- CdTe (cadmium telluride) in F-43m, in tension along [110], other stresses relaxed: r2SCAN meta-GGA deformation energy ΔE at 1% strain in tension 0.4 meV/atom, deformation energy ΔE at 2.5% strain in tension 2.6 meV/atom, deformation energy ΔE at 5% strain in tension 10.1 meV/atom, deformation energy ΔE at 7.5% strain in tension 21.8 meV/atom, deformation energy ΔE at 10% strain in tension 37.0 meV/atom, deformation energy ΔE at 12.5% strain in tension 55.0 meV/atom